Computed values

TaCo6Al5 (space group Cmmm); DFT (r2SCAN) (remark: doubtful; without LO-TO splitting); highest Γ-point phonon frequency: 393 cm⁻¹
YZrZn6 (space group P-6m2); r2SCAN-L; V/N: 17.1 Å^3/atom
WCo3Al2(110) surface (space group P4/mmm), 7.7 Å film; hybrid DFT (HSE06) (remark: doubtful: it includes the strain energy of another functional's geometry); surface energy: 2.92 J/m2
VFe2Pt2, slab cut parallel to the (001) plane, about 8 Å thick ({110} on the underlying tetragonal axes), with Ir for the outermost Pt; PBEsol+DMFT; theoretical VBM–CBM gap: 0.00 eV
ZrMoGe (space group Pnma); r2SCAN+SOC; theoretical VBM–CBM gap: 0.00 eV
Ga2Al2N3As (space group P1), neutral V_{Al} defect (site 2 of 4), 32-atom cell, from the pure elements; DFT-PBEsol; formation energy: 4.65 eV
Hf3RhCu2(110) surface (space group P4/mmm), 9.2 Å film; r2SCAN+SOC (remark: doubtful: it includes the strain energy of another functional's geometry); surface energy: 1.77 J/m2
SnGe4Si (space group Cm), (010) surface, 8.2 Å film, hydrogen-capped; DFT-PBEsol; electron affinity χ: 3.48 eV
ordered SnS1.5Te0.5 (space group Pmc2_1), 2D slab, 1 layer; r2SCAN+D3(BJ); avg. NN distance rNN: 2.625 angstrom; separation of the outermost nuclei along the surface normal: 3.298 angstrom; lattice parameter along the a axis: 3.789 angstrom; unit-cell parameter b: 6.494 angstrom
FeCuBi2O6 (space group R3), neutral V_{O} defect (3-fold site), 40-atom cell; DFT (r2SCAN) (remark: not the ground state; doubtful); total spin moment ms of the cell: 14 μ_B; maximum local spin moment: 3.732 μ_B
LaYMg5Cd (space group P4/mmm); SevenNet-0 (machine-learned potential); ΔHf: -0.14 eV/atom
Al5InGa6O18 (space group P1); hybrid DFT (HSE06); photon energy at which the absorption coefficient reaches 10 μm⁻¹: 5.891 eV; reflectance R at λ = 589 nm: 6.076 %; refractive index at 589 nm: 1.654; extinction coefficient at 589 nm: 0.000; refractive index at 193 nm: 1.885; extinction coefficient at 193 nm: 0.225